Calculated properties

The band of the Hf-Cl stretch of Cl bonded to Hf (one mode per cell) at the reacting site before the step HfCl3* → HfCl2* + Cl* (earlier: HfCl4 dissociates at its bond to Cl) on bare monoclinic HfO2(-111) (1.3 nm² cell) was studied in PBEsol (remark: not checked against measurements; rough, from few k-points), where its I$_{IR}$ per cell (in-plane, x + y) equals 83 km/mol.
Be on In's site next to N on P's site in zinc-blende InP (F-43m) (charge +2, Cs symmetry, local vibrational mode: the 5th highest of 9 found about its light atoms) was studied in r2SCAN, where its harm. freq. equals 365 cm^-1 and its harmonic frequency ω with nitrogen-15 substituted for the defect's nitrogen-14 atom equals 363 cm^-1.
Within TASK, interstitial H near the HfO$_2$–InP(001) interface (In-terminated InP) (6.2 Å into the InP from interface 2, the lower cation-terminated (001) face of InP against HfO2, bonded to 1 P at charge +1, bonded to 1 In at charge -1) (remark: one site in one model; its depth differs with its charge; the same calculation in HSE06 missed its lab check) is found to have a +1/-1 trap level above the InP valence band edge of 1.18 eV.
Pd replacing Ti ($\mathrm{Pd_{Ti}}$) in tetragonal strontium titanate (I4/mcm) (net spin 1 μB at charge -1 and 2 μB at charge -2) was studied in DD-r2SCAN (remark: depends on the cell's size; may include a distortion of the host itself), where its (-/2-) charge transition level above the VBM equals 2.35 eV and its (-/2-) charge transition level below the CBM equals 1.40 eV.
the reaction Pt(CH2CHCH2)2* → Pt(CH2CHCH2)(CH2CHCH)* + H* on Si-terminated PtSi(011) (axes b < a < c) precovered with 3.8 CH3 per nm² (1.58 nm² cell) was studied in harmonic transition-state theory on RPBE//rev-vdW-DF2 (remark: the barrier may be too high, as the path starts above the reactants' lowest state; the layer rearranges into a higher form than its reference, and a lower one may exist; the barrier may be too low, as DFT didn't follow the whole path; may be too fast, as any rise to the separated fragments isn't counted), where its log10(s$_r$) at 300 °C, with s$_r$ the reactive sticking coefficient without blocking by the layer equals -14.6.
Within LDA on r2SCAN+rVV10 geometries, a free-standing (101) slab of tetragonal (P42/nmc) HfO$_2$ with 6 cation layers (indexed on a 3.6 × 3.6 × 5.2 Å cell, with 2 H2O taken up on each face, doped with 2 Gd for Hf and 1 O vacancy per 45 Å² cell, dopants in the middle layers) (remark: not checked against measurements; the doped film is only metastable) is found to have an E$_{sol}$ vs. Gd$_2$O$_3$ (bixbyite, consumed) and HfO$_2$ (monoclinic, released) of -0.549 eV per Gd.
Within r2SCAN, the Cl-Ta pair ($\mathrm{Cl_{O}}$–$\mathrm{Ta_{Zr}}$) in m-zirconia (charge -2, on the O site with 3 Zr at 2.05 to 2.16 Å) (remark: such values missed their lab check) is found to have an initial-state O 1s ΔBE referenced to the defect-free host (1 atom, distance to defect center 2.1 Å, algebraic minimum over 2 nonequivalent sites at that distance) of -0.40 eV, an initial-state O 1s core-level shift (CLS, binding-energy scale) from pristine bulk for one atom in the shell 2.1 Å from the defect center, higher in value of the shell's 2 site classes of -0.16 eV, an initial-state shift in O 1s core-electron binding energy (ΔCEBE) from its perfect-crystal value, for a single atom 2.4 Å from the defect center of -0.06 eV, an initial-state shift in O 1s core-electron binding energy (ΔCEBE) from its perfect-crystal value, for a single atom 2.6 Å from the defect center of -0.77 eV, an initial-state shift in O 1s core-electron binding energy (ΔCEBE) from its perfect-crystal value, for a single atom 2.8 Å from the defect center of -0.24 eV and an initial-state shift in O 1s core-electron binding energy (ΔCEBE) from its perfect-crystal value, for a single atom 3.3 Å from the defect center of -0.20 eV.
S replacing O ($\mathrm{S_{O}}$) in HZO (HfZrO$_4$) (Pc) (polar orthorhombic phase, Hf and Zr in alternate (001) planes, charge +3, spin 1/2, on the O site with 2 Hf and 1 Zr at a mean 2.11 Å, about C1 symmetry, nucleus: Zr with 7 O at 1.97 to 2.37 Å, 4.38 Å from the atom with the most spin) was studied in HSE06 (remark: this charge is never the stable one; the isotropic part is numerically unsure by about 3 MHz; the isotropic part lacks core polarization), where its ⁹¹Zr isotropic hyperfine coupling constant equals -4.52 MHz.